Calculated properties

Within GGA-PBEsol, the (100) surface of NbCo5 [Cmmm] (5.3 Å film) is found to have a D(E) averaged from about 0.2 eV below to about 0.2 eV above EF of 1.524 states/eV per atom, a spin polarization around the Fermi energy of -64.81 % and a maximum local spin moment of 1.713 μ_B. Pb substituting for Y in YScAl2N4 [R3m] (1 in 4) was studied in BLYP, where its total magnetization of the cell equals 0.905 μ_B and its maximum local spin moment equals 0.144 μ_B. Within r²SCAN, a (11-20)-cut slab of Ca1 P2 Zr1 (~9 Å thick, indexed on the ordered crystal's axes) is found to have an EA of 3.92 eV. A Nb_V center in A15 V3Pt (substituted fraction x = 1/24) was studied in r2SCAN+SOC, where its D(E) averaged from about 0.4 eV below to about 0.4 eV above EF equals 1.137 states/eV per atom. Within GGA-PBEsol, W7Ni6 [R-3m] is found to have a bulk elastic modulus of 300 GPa. Within r2SCAN+D3(BJ), a H_i^0 center in Ba1 H4 O4 P2 [Ccce] (supercell of 44 atoms) is found to have a total magnetization of the cell of 1 μ_B and a maximum local spin moment of 0.102 μ_B. Ge1 Se3 Sr1 [C2/m] was studied in PET-MAD-S 1.6 (machine-learned potential), where its min. optical phonon freq. at Γ (imag. as negative) equals 46.23 1/cm. Within GGA-PBEsol, Ir1 La1 Sb1 [P-62m] is found to have a unit-cell parameter a of 7.473 Å, a unit cell dimension c of 4.177 Å, a D_calc of 11.17 g cm⁻³, a mean nearest-neighbour distance of 2.897 Å and a min. internuclear distance of 2.812 Å.